DFT results

Calculations on Ag2CuAl3 in P4/mmm with DFT (r2SCAN) yield a N(E) within ~0.2 eV of EF of 0.331 states/eV per atom.

With DFT (PBEsol), we obtain for trigonal ScInTe2 in P-3m1, no. 164 a N(E) within ~0.2 eV of EF of 0.172 states/eV per atom, an average Fermi velocity of 5.568 10⁵ m/s, a Voigt–Reuss–Hill shear modulus of 19.71 GPa, an aggregate Young's modulus Y (VRH) of 50.12 GPa, a C11 of 57.39 GPa and a C12 of 22.46 GPa.

With PET-OMat-S (machine-learned potential), we obtain for Cr3GaC2 in P63/mmc (+1% uniaxial strain along [11-20], other dimensions held) an E(ε) − E(0) of 1.009 meV per atom and a uniaxial stress (+ tensile, − compressive) of 3.055 GPa.

Calculations on Cr4Al3 in I4/mmm with DFT (r2SCAN) (remark: doubtful) yield a length of lattice vector a of 2.993 angstrom, a length of lattice vector c of 20.97 angstrom, a theoretical density of 5.109 g cm⁻³, an average nearest-neighbor distance of 2.544 angstrom, a shortest center-to-vertex distance in the Al coordination polyhedron of 2.578 angstrom and a longest center-to-vertex distance in the Al coordination polyhedron of 3.217 angstrom.

Calculations on rhombohedral Mg2PbHg4Se7 in R3m, no. 160 with DFT (r2SCAN) yield an average volume per atom of 29.9 Å^3/atom.

Calculations on B1 indium nitride (using the HfN cell parameters) with DFT (r2SCAN) yield a speed of sound (shear waves, polycrystal) of 3.951 km/s and a θD from elastic constants of 581.2 K. In experiments on unstrained InN (wurtzite, P63mc), the Debye temperature is 660 K (calorimetric, calorimetry).

With DFT (r2SCAN), we obtain for monoclinic CaY2Au2AgIn3 in Cm, no. 8 a N(E) within ~0.4 eV of EF of 0.426 states/eV per atom and an energy difference ΔE with respect to the Amm2 ordered configuration of -3.657 meV per atom.

Calculations on rhombohedral Hg3S2Se in R3m, no. 160 with DFT (r2SCAN) yield a theoretical density of 7.580 g cm⁻³, an average nearest-neighbor distance of 2.585 angstrom, a length of lattice vector a of 4.250 angstrom, a length of lattice vector c of 31.29 angstrom and an average Hg-site bond length (4 nearest neighbors) of 2.605 angstrom.

With MACE-MPA-0 (machine-learned potential), we obtain for tetragonal Au4CuSn4 in I-42m, no. 121 a Voigt–Reuss–Hill shear modulus of 9.09 GPa, an aggregate Young's modulus Y (VRH) of 26.04 GPa, a C11 of 91.84 GPa, a C12 of 49.42 GPa, a C13 of 49.94 GPa and a C33 of 94.42 GPa.

Calculations on monoclinic FeP2S4 in C2/m, no. 12 with DFT (PBEsol) yield a softest optical mode frequency at q = 0 (negative if unstable) of 52.10 cm^-1.

With DFT (PBEsol), we obtain for trigonal RuIrCo in P3m1, no. 156 a net magnetization of 0.50 Bohr magnetons per atom.

Calculations on monoclinic Sc2Mn2Ga2C in C2/m, no. 12 with DFT (LDA) yield a N(E) within ~0.2 eV of EF of 0.615 states/eV per atom.

Calculations on orthorhombic K2SI3Br3 in Fmm2, no. 42 ((001) plane strained biaxially by +1.6%) with PET-OMat-S (machine-learned potential) yield an average volume per atom of 37.2 Å^3/atom.

With PET-OMAD-S (machine-learned potential), we obtain for YPd2Al3 in P6/mmm (remark: without LO-TO splitting) a maximum zone-center phonon frequency (no LO-TO splitting) of 450 cm^-1.

Calculations on Zr2CrWTa4C8 in P-1 (+3% biaxial strain in the (001) plane, other dimensions held) with OFR2 yield a net magnetization of 0.14 Bohr magnetons per atom.

Calculations on trigonal Zr3Pt2NiSi3 in P3m1, no. 156 (using the Ti3Pt2NiSi3 cell parameters) with DFT (r2SCAN) yield a θD from elastic constants of 418.8 K.

Calculations on triclinic Mg2Y2Rh4SnSi3 in P-1, no. 2 (P-1 atomic arrangement with 42% mixed pairs) with DFT (PBEsol) yield a formation energy per atom of -0.85 eV atom⁻¹.

Calculations on RhAg3Cu4 in I4/mmm with DFT (PBEsol) yield a theoretical density of 10.38 g cm⁻³, an average nearest-neighbor distance of 2.602 angstrom, a length of lattice vector a of 4.036 angstrom, a length of lattice vector c of 13.37 angstrom and an average Ag-site bond length (12 nearest neighbors) of 2.705 angstrom.

With DFT (PBEsol), we obtain for tetragonal Np2Rh2In in P4/mbm, no. 127 a length of lattice vector a of 7.468 angstrom, a length of lattice vector c of 3.562 angstrom, a theoretical density of 13.28 g cm⁻³ and an average nearest-neighbor distance of 2.774 angstrom.

With DFT (LDA), we obtain for Ir2PtGa3 in P4/mmm (remark: doubtful: it includes the strain energy of another functional's geometry) a formation energy per atom of -0.42 eV atom⁻¹.

With DFT (PBEsol), we obtain for Ca2Ga6SiGe in Amm2 an average volume per atom of 19.8 Å^3/atom.

Calculations on NiCo2 in Fd-3m (on the lattice of RhCo2) with DFT (PBEsol) yield a N(E) within ~0.2 eV of EF of 1.528 states/eV per atom, a spin polarization near the Fermi level of -79.63 %, a Voigt–Reuss–Hill shear modulus of 66.06 GPa, an aggregate Young's modulus Y (VRH) of 173.4 GPa, a C11 of 224.7 GPa and a C12 of 119.2 GPa.

With rev-vdW-DF2, we obtain for rhombohedral Sb8Se9 in R-3m, no. 166 ((0001) plane strained biaxially by +2%) an E(ε) − E(0) of 5.333 meV per atom and a mean in-plane stress σ∥ (positive = tensile) of 1.549 GPa.

Calculations on monoclinic PdTe5 in C2/m, no. 12 with PET-MAD-S 1.6 (machine-learned potential) (remark: doubtful: it relaxed to a cell whose proportions differ from the given one's by over 8%) yield a formation energy per atom of -0.14 eV atom⁻¹.